First-principles data

We ran HISS on the (10-10) surface plane of Mn5Rh (P-62m) (d_slab = 11.3 Å) (remark: doubtful: it includes the strain energy of another functional's geometry) and found that its γ_surf is 2.3 J/m2. When Si replacing N in La5NO2S4 (P-1) (1 of 4 replaced) is calculated with HSE06, the cell length a is 4.152 Å, the b-axis length is 8.210 Å, the c-axis lattice parameter is 16.68 Å, the doped-site bond distance d_avg, averaged over the 4 nearest neighbours is 2.748 Å and the ΔV/V (per-atom volumes) is 2.356 %. When the (100) surface of Ba6Au2Al (Fmmm) (8.5 Å film) is calculated with r2SCAN+SOC, the electron work function is 2.4 eV. When the (100) surface plane of K3InBr4 (I4/mmm) (d_slab = 13.1 Å) is calculated with r2SCAN+D3(BJ)-ATM, the ionization potential is 4.7 eV. When Rb replacing Cs in Cs2PdI2Cl4 (I4/mmm) (1 of 8 replaced) is calculated with PET-MAD-S 1.6 (machine-learned potential), the substitutional energy is 0.2 eV. We ran GAM on Ca replacing Ta in TaPd (P4/nmm) (1 of 16 replaced) and found that its substitutional energy is 1.5 eV. When Hf4N (Cmmm) is calculated with r2SCAN-L, the computed bandgap energy is 0.0 eV. When Y2NiAl4Si2 (C2/m) is calculated with HSE06, the N(E) within ~0.4 eV of E_F is 0.269 states/eV per atom. When Mn replacing Al in gamma′-trinickel aluminide (1 of 8 replaced) is calculated with HSE06, the N(E) within ~0.4 eV of E_F is 0.229 states/eV per atom, the electron spin polarization in an energy window around E_F is 3.22 %, the total spin moment per cell is 14.47 μB and the largest atomic spin magnetic moment is 4.020 μB. When RhAl3 (P42/mnm) is calculated with HISS, the N(E) within ~0.4 eV of E_F is 0.148 states/eV per atom. We ran r²SCAN on Zr replacing Ti (8-fold site) in Ti5Si3O (P6_3/mcm) (10% Zr doping) and found that its cell length a is 7.459 Å, its c-axis lattice parameter is 5.206 Å, its doped-site bond distance d_avg, averaged over the 8 nearest neighbours is 2.657 Å and its ΔV/V (per-atom volumes) is 3.048 %. We ran MACE-MPA-0 (machine-learned potential) on the neutral Pd vacancy in Tl2PdBr4 (P4/mmm) (28-atom supercell, referenced to the pure elements) and found that its formation energy E_f is 1.5 eV.